Computed values

r²SCAN gives indium aluminum selenide (InAlSe2) [P-1] (remark: without LO-TO splitting) an ω_max(Γ) of 423 cm^-1.
r²SCAN predicts that a neutral Zn vacancy in MgZn2O3 [P-3m1] (24-atom cell) has a net spin magnetic moment per cell of 2 μ_B and a largest local spin magnetic moment μ_spin of 0.277 μ_B.
PET-MAD-S 1.6 (machine-learned potential) gives the Pt-Ag-Cu compound Pt2AgCu4 [R3m] (remark: without LO-TO splitting) an ω_max(Γ) of 242 cm^-1.
GGA-PBEsol gives Ba2Ag3Se2S2 [I4/mmm] (remark: without LO-TO splitting) an ω_max(Γ) of 379 cm^-1.
r²SCAN predicts that the Nb-V-Mo-Al compound Nb3VMo2Al2 [C2] has an E_f of -0.23 eV/atom.
r²SCAN gives Sc13Ag13S2O24 [R-3] (middle pair) a pair interaction energy E_int (negative values indicate attraction) of 1.729 eV.
HSE06+D3(BJ) gives neutral antisite bismuth on the tellurium sublattice (Bi_Te) (next to 3 Bi) in bismuth indium telluride (BiInTe3) [P-1] (relative to the pure elements, supercell of 30 atoms) (remark: doubtful: it includes the strain energy of another functional's geometry) an E_f of 1.23 eV.
DFT-LDA gives a substitutional iron impurity at the copper site (Fe_Cu) in wurtz-stannite Cu2HgSiSe4 (substitution level 1/8) (remark: doubtful: the moment doesn't fit the electron count, so bands are partly filled on this k-mesh) a net spin magnetic moment per cell of 3.135 μ_B and a largest local spin magnetic moment μ_spin of 2.721 μ_B.
DFT-LDA predicts that a substitutional mercury impurity at the cadmium site (Hg_Cd) (site 6 of 6) in CdS (cadmium monosulfide) [Cm] (substitution level 1/18) has a calculated largest spacing between adjacent energy levels near the Fermi level of 0.933 eV and a calculated energy gap between occupied and unoccupied states of 0.933 eV. In the lab, undoped CdS (hexagonal, P63mc) shows a band gap of 2.42 eV.
v2-sregTM gives La6Pt4NiAuIn6 [P-62m] a calculated E_gap of 0.00 eV.
PET-OMat-S (machine-learned potential) gives Ru5Ni3Ir3Co [Imm2] an E_f of 0.07 eV/atom.
r²SCAN gives the (010) surface of Nb3Pd [Cmmm] (6.6 Å film) an avg. NN distance rNN of 2.760 angstrom, a height difference between the highest and lowest nuclei in the film of 4.467 angstrom and a minimum distance between any two atoms of 2.719 angstrom.
HSE gives a substitutional iron impurity at the cobalt site (Fe_Co) in cobalt platinum oxide (CoPtO4) [I41md] (substitution level 1/4) a density of states N(E) averaged over approximately EF ± 0.4 eV of 0.122 states/eV per atom, a spin polarization P close to the Fermi level of -91.07 %, a net spin magnetic moment per cell of 5 μ_B and a largest local spin magnetic moment μ_spin of 1.679 μ_B.
r²SCAN predicts that the (101) face of rubidium osmium oxide (Rb2OsO4) [I-42m] (15.2 Å slab) has a calculated Eg^dir of 1.601 eV.
TM predicts that Cu2GeSeS2 [Cc] (remark: doubtful: it includes the strain energy of another functional's geometry) has a ΔE_mix vs. Cc Cu2GeSe3 and Cc Cu2GeS3 of 8.870 meV per atom.
vdW-DF2 predicts that Mo2AsS2 [P21/m] (remark: doubtful: it includes the strain energy of another functional's geometry) has an E_f of -0.50 eV/atom.
GGA-PBEsol predicts that barium cobalt silicide (BaCo2Si2) [I4/mmm] has a c33 of 80.84 GPa, a c44 of 62.31 GPa, a polycrystalline Poisson's ratio ν (Hill average) of 0.230, a speed of sound (longitudinal, polycrystalline) of 5.036 km/s, a speed of sound (shear waves, polycrystal) of 2.984 km/s and a Debye temperature from elastic constants of 375.9 K.
r²SCAN+rVV10 predicts that Sn4PtS3Se7 [Cm] (remark: doubtful: differences from other cells or methods may come from unequal k-meshes, smearings or other settings) has an electron effective mass m* of 0.64 m₀.
HSE gives the (11-20) surface of MgYNi2Si2 [P-3m1] (4.0 Å film) (remark: doubtful: it includes the strain energy of another functional's geometry) a surface energy γ of 1.44 J/m2.
r²SCAN predicts that neutral antisite palladium on the zinc sublattice (Pd_Zn) (next to 1 Pd, 9 Zn and 2 Zr) in Zr-Pd-Zn compound ZrPdZn11 [P-1] (26-atom simulation cell) has a density of states N(E) averaged over approximately EF ± 0.4 eV of 0.324 states/eV per atom.
PET-MAD-S 1.6+D3(BJ) (machine-learned potential) gives InAl3As3Sb [Cm] a Debye temperature from elastic constants of 304.6 K.
WC gives a (100)-oriented film of barium indium phosphide (BaInP) (ca. 8 Å thick, in the ordered crystal's own setting) an electron work function of 2.99 eV.
GGA-PBEsol predicts that a (11-20) film of Sr2BiI (about 10 Å thick (on the ordered crystal's own axes), with Sb for the outermost Bi) has a calculated E_gap of 0.96 eV.
HSE predicts that HgCN2 (mercuric cyanamide) [C2/m] has an a-axis lattice constant of 6.383 angstrom, a length of lattice vector b of 3.683 angstrom, a lattice constant c of 5.282 angstrom, a mass per unit volume of 7.030 g/cc, an avg. NN distance rNN of 1.530 angstrom and an average bond length from Hg to its 6 closest atoms of 2.437 angstrom.